Formula	Space group	Method	Result
Sn2NiCuPd	P3m1	HISS	lowest ω_opt(Γ) (< 0 if imaginary) 92.79 cm-1
MnReAl10	Imm2	PET-OMat-S (machine-learned potential)	bulk modulus B0 125 GPa